{"formula": "MoP (molybdenum phosphide)", "sg": "P-6m2, No. 187", "case": "freestanding 2.39 nm (0001) film, 15 atomic layers, symmetric Mo termination", "xc": "DFT (r2SCAN)", "remark": "this method missed its lab check on elements' work functions", "workfunction ϕ [eV]": 4.12}
{"formula": "Cu (copper)", "sg": "Fm-3m, No. 225", "case": "isolated [111] nanowire with a diameter of 0.99 nm, made, 42 atoms per period", "xc": "DFT (r2SCAN)", "remark": "this method missed its lab check on elements' work functions", "workfunction ϕ [eV]": 4.28}
{"formula": "initially unpassivated TiN(100) with oxygen adsorbed to an areal density of 1.4 atoms/nm²", "case": "surface unit cell of 0.71 nm²", "xc": "r2SCAN+rVV10", "remark": "a rebuilt layer, which a real surface needn't reach", "vacuum level relative to the Fermi level [eV]": 4.23, "work-function difference, modified minus unmodified surface [eV]": 1.43}
{"formula": "an adlayer of atomic Mo on Mo/Si-terminated tetragonal MoSi2(110)", "case": "1.25 nm² cell", "xc": "rev-vdW-DF2", "remark": "lies above a mixture of thinner and denser layers in rev-vdW-DF2", "surface work function at 8.8 adsorbates/nm² [eV]": 4.65, "average QTAIM (Bader) charge per adsorbate at 8.8 nm⁻² [e]": 0.03, "surface work function at 11.2 adsorbates/nm² [eV]": 4.83, "average QTAIM (Bader) charge per adsorbate at 11.2 nm⁻² [e]": 0.03, "surface work function at 12.8 adsorbates/nm² [eV]": 5.03, "average QTAIM (Bader) charge per adsorbate at 12.8 nm⁻² [e]": 0.03}
{"formula": "adsorbed layer of Cl atoms on Al-terminated Al3Ta(110)", "case": "1.4 nm² surface supercell", "xc": "rev-vdW-DF2", "remark": "the surface itself rearranges", "surface work function at 7.2 adsorbates/nm² [eV]": 5.32, "average QTAIM (Bader) charge per adsorbate at 7.2 nm⁻² [e]": -0.84, "surface work function at 8.6 adsorbates/nm² [eV]": 5.16, "average QTAIM (Bader) charge per adsorbate at 8.6 nm⁻² [e]": -0.83, "surface work function at 10.0 adsorbates/nm² [eV]": 5.10, "average QTAIM (Bader) charge per adsorbate at 10.0 nm⁻² [e]": -0.83}
{"formula": "an adlayer of NH3 on Si-terminated C54-TiSi2(111)", "case": "1.36 nm² cell", "xc": "rev-vdW-DF2", "remark": "the surface itself rearranges; at best metastable in rev-vdW-DF2; a forced packing, past saturation", "surface work function at 5.1 adsorbates/nm² [eV]": 2.50, "average QTAIM (Bader) charge per adsorbate at 5.1 nm⁻² [e]": -0.06}
{"formula": "initially bare Ru(10-10), after adsorbing 26.2 O per nm²", "case": "0.92 nm² cell", "xc": "RPBE//r2SCAN+rVV10", "remark": "a rebuilt layer, which a real surface needn't reach; r2SCAN+rVV10 missed its lab check on level shifts; r2SCAN+rVV10's magnetism here may be an artefact", "vacuum level relative to the Fermi level [eV]": 5.38, "work-function difference, modified minus unmodified surface [eV]": 0.81}
{"formula": "Au (gold)", "sg": "Fm-3m, No. 225", "case": "isolated [110] nanowire with a diameter of 1.04 nm, made, 14 atoms per period", "xc": "RPBE on rescaled r2SCAN geometries", "remark": "this method missed its lab check on elements' work functions", "workfunction ϕ [eV]": 4.90}
{"formula": "pseudomorphic Ir/Co(0001)", "case": "2 ML thick", "xc": "r2SCAN+rVV10", "vacuum level relative to the Fermi level [eV]": 5.60, "d_min between first-ML atoms and substrate Co [Å]": 2.59, "net Bader charge per atom of the first layer [e]": -0.13, "absolute Hirshfeld spin moment per atom of the top layer [Bohr magnetons]": 0.12, "top-layer d-band center, ε_d − E_F [eV]": -2.95}
{"formula": "an adlayer of NH on Al-terminated γ-TiAl(110)", "case": "1.37 nm² cell", "xc": "rev-vdW-DF2", "remark": "the surface itself rearranges; lies above a mixture of thinner and denser layers in rev-vdW-DF2", "surface work function at 11.0 adsorbates/nm² [eV]": 2.93}
{"formula": "Zn adatom on a free-standing 1H-NbS2 monolayer with a V_S2 column vacancy (top and bottom S of the same column missing)", "case": "adatom at its adsorption site, supercell with 46 sheet atoms", "xc": "rev-vdW-DF2", "WF, atom side [eV]": 5.80}
{"formula": "Co (cobalt)", "sg": "P63/mmc, No. 194", "case": "isolated [10-10] nanowire with a diameter of 0.86 nm, made, 24 atoms per period", "xc": "RPBE on rescaled PBEsol geometries", "remark": "this method missed its lab check on elements' work functions", "workfunction ϕ [eV]": 4.15}
{"formula": "Ta", "sg": "Im-3m", "case": "free-standing 1.17 nm thick (110) film, 5 atomic layers, with 6.5 Cl atoms/nm² adsorbed in an ordered layer on the top face", "xc": "RPBE on rescaled r2SCAN geometries", "remark": "this method missed its lab check on elements' work functions", "work function Φ averaged over both faces [eV]": 4.34}
{"formula": "CN overlayer on NiAl(110) with both Al and Ni exposed", "case": "0.94 nm² surface supercell", "xc": "rev-vdW-DF2", "remark": "at best metastable in rev-vdW-DF2; lies above a mixture of thinner and denser layers in rev-vdW-DF2; may be far too high, as forms that rebuild the surface were set aside", "surface work function at 11.7 adsorbates/nm² [eV]": 8.71, "average QTAIM (Bader) charge per adsorbate at 11.7 nm⁻² [e]": -0.80}
{"formula": "AlCl adlayer on the Pt(111) surface", "case": "1.29 nm² surface supercell", "xc": "rev-vdW-DF2", "surface work function at 6.2 adsorbates/nm² [eV]": 5.23, "average QTAIM (Bader) charge per adsorbate at 6.2 nm⁻² [e]": 1.32, "surface work function at 7.8 adsorbates/nm² [eV]": 5.15, "average QTAIM (Bader) charge per adsorbate at 7.8 nm⁻² [e]": 1.32, "surface work function at 10.9 adsorbates/nm² [eV]": 4.39, "average QTAIM (Bader) charge per adsorbate at 10.9 nm⁻² [e]": 1.30}
{"formula": "NH3 adlayer on the Ir(211) surface", "case": "1.09 nm² surface supercell", "xc": "rev-vdW-DF2", "surface work function at 7.3 adsorbates/nm² [eV]": 2.23, "average QTAIM (Bader) charge per adsorbate at 7.3 nm⁻² [e]": 0.04}